First-principles data

compound  space group  case  theory  spectral width of the emission at T = 300 K (h⁺ capture, initial q = -2) [eV]
Zn₃BeTe₄  P4̄3m  native tellurium interstitial (Teᵢ)  r2SCAN+rVV10 with HSE06 band edges  0.42